Mn8Co4SiGe3 in P-43m
functional: PBEsol
remark: doubtful: the cells may be in different spin or electronic states, so their differences needn't come from the stated change
ΔE_mix vs. F-43m Mn2CoGe and F-43m Mn2CoSi: 0.433 meV/atom

TaNb2 in Cmmm, neutral Ta-on-Nb antisite (next to 4 Nb and 4 Ta), 24-atom cell
functional: r2SCAN
average nearest-neighbor outward relaxation at the defect site: 0.009 angstrom
maximum atomic displacement in the host lattice: 0.023 angstrom

Zn2PdMg4(0001) surface in R-3m, t_film = 7.2 Å
functional: r2SCAN
vacuum work function: 3.44 eV

NiVBaAs2 in I-4m2, Cu incorporated on the Ni sublattice, substituted fraction x = 1/5
functional: PBEsol+DMFT
max. long-lived d moment (PM state): 1.144 μB
largest instantaneous d-shell magnetic moment: 2.185 μB

MoPd7Rh in Fmm2
functional: PBEsol
electronic DOS in a window of about ±0.4 eV centered on the Fermi energy: 0.975 states/eV per atom
ΔE_mix vs. I4/mmm MoPd8 and I4/mmm MoRh8: 12.48 meV/atom

Zn3RhCa3 in P-1, neutral Zn vacancy (7-fold site), 28-atom supercell, elemental reference states
functional: PET-MAD-S 1.6 (machine-learned potential)
formation enthalpy: 0.70 eV

SrRhF6 in R-3m, (11-20) surface, 10.8 Å film
functional: r2SCAN
surface energy: 0.16 J m⁻²

SnZrS2Se2 in P-3m1, Al incorporated on the Sn sublattice, substituted fraction x = 1/4
functional: r²SCAN+D3(BJ)
remark: doubtful
energy of substitution: -0.67 eV